AlB5N6 (No. 38) by HSE06@PBE => theoretical direct gap E_g,dir 4.479 eV
ordered GaP0.5As0.5 (No. 156), biaxially strained by +1.5% in the (0001) plane by DFT-PBEsol => theoretical direct gap E_g,dir 0.780 eV; vs measured: GaP0.5As0.5 (alloy, F-43m): smallest direct gap = 2.04 eV (polycrystal, 1e+17 carriers per cm³, 300 K, electroreflectance)
ReO3-type tungsten trioxide, +3% (001) biaxial strain, out-of-plane dimension fixed by DFT-PBE => theoretical direct gap E_g,dir 1.412 eV; vs measured: unstrained WO3 (P21/c): smallest direct gap = 3.5 eV (direct optical gap, photoelectrochemical)
KLaSn2O6 (No. 123) by HSE03 => theoretical direct gap E_g,dir 3.015 eV
ordered In0.5Sc0.5N (No. 33), uniaxial [100] strain of -2.4% by DFT-PBEsol => theoretical direct gap E_g,dir 2.256 eV
Si2GeO6 (C222), -1% uniaxial strain along [100] by PBE0@PBE => theoretical direct gap E_g,dir 7.367 eV
alumina (No. 148), biaxially strained by -0.8% in the (0001) plane by DFT-r2SCAN => theoretical direct gap E_g,dir 6.841 eV; vs measured: unstrained Al2O3 (α (corundum), R-3c): band gap = 9.0 eV (approximate value)
Ga3PAs2 (No. 186), biaxially strained by +0.8% in the (10-10) plane by HSE06@PBE => theoretical direct gap E_g,dir 1.479 eV